DFT results

- TaRhAl₂ (P4/mmm, no. 123), Hf_{Ta}, 1 out of 8: SevenNet-0 (machine-learned potential) (remark: doubtful: it relaxed to a cell whose proportions differ from the given one's by over 8%) substitution energy E_sub 0.00 eV
- Nb₂MoSe₂Te₄ (P3m1, no. 156), Cl_{Se} (site 1 of 2), 1 out of 8: LDA (remark: doubtful: it includes the strain energy of another functional's geometry) substitution energy E_sub 0.30 eV
- ScNi₉Ge₂ (P4/mmm, no. 123), Sn_{Ge}, 1 out of 8: PET-OMat-S (machine-learned potential) substitution energy E_sub 0.54 eV
- HfSe3 (P21/m), Mg substituting for Hf, 1 in 8: rVV10 substitution energy E_sub 2.70 eV
- LaPt₃Al₂ (P6/mmm, no. 191), Pb_{Al}, 1 out of 12: BEEF-vdW (remark: doubtful: it includes the strain energy of another functional's geometry) substitution energy E_sub 2.65 eV
- Ti₂VAu (P4₂/mmc, no. 131), W_{Ti}, 1 out of 16: HSE06 (remark: doubtful: it includes the strain energy of another functional's geometry) substitution energy E_sub 0.89 eV
- Cd₂ZnSe₃ (Imm2, no. 44), Ga_{Cd}, 1 out of 10: r2SCAN substitution energy E_sub 1.22 eV
- La₂PdGe₂ (C2/m, no. 12), Ni_{Pd}, 1 out of 6: r2SCAN substitution energy E_sub 0.89 eV
- Ir3Te8 (R-3), Se substituting for Te (4-fold site), 1 in 32: r2SCAN substitution energy E_sub 0.23 eV
- TaMo3S4Se4 (P1), P substituting for Se (site 3 of 4), 1 in 8: r²SCAN+D3(BJ) substitution energy E_sub 1.38 eV
- Zr₅Cu₂Al (C2/m, no. 12), Si_{Al}, 1 out of 4: PBEsol (remark: doubtful: it relaxed to a cell whose proportions differ from the given one's by over 8%) substitution energy E_sub -0.54 eV
- Co₃Si (P6₃/mmc, no. 194), Sn_{Co}, 1 out of 18: LDA (remark: doubtful: it includes the strain energy of another functional's geometry) substitution energy E_sub 2.02 eV